Computed values

monoclinic In₂BiSbTe₄ (P2/m) by SOGGA => GH 25.38 GPa, Young's modulus E in the Hill approximation 63.48 GPa, νH 0.251, longitudinal sound speed in the polycrystalline material 3.251 km/s, shear sound speed (polycrystalline) 1.875 km/s, ΘD (elastic) 197.8 K
orthorhombic titanium gallium boride Ti₃GaB (Cmcm) by PET-OMAD-S (machine-learned potential) => GH 76.83 GPa, Young's modulus E in the Hill approximation 191.6 GPa, Γ-point frequency of the computational cell's topmost phonon branch 620.6 1/cm, νH 0.247, longitudinal sound speed in the polycrystalline material 6.668 km/s, shear sound speed (polycrystalline) 3.864 km/s